Simulation summary

ordoñezite (ZnSb2O6), gap: HSE06, wavelength: 275, period: 100, width: 30, height: 150; r2SCAN with the gap of HSE06, with independent particles; index of refraction of the film at 275 nm: 2.21; thin-film extinction coefficient (k) at λ = 275 nm: 0.20
Sc3Pd4 (R-3), gap: HSE06, wavelength: 275, period: 100, width: 30, height: 150; r2SCAN, with independent particles; index of refraction of the film at 275 nm: 2.49; thin-film extinction coefficient (k) at λ = 275 nm: 2.49